Computed values

- Nb2Se3Te in No. 187, neutral Te monovacancy (V_Te), 36-atom cell, from the pure elements: vdW-DF-cx (remark: doubtful: it includes the strain energy of another functional's geometry) energy of formation 1.2 eV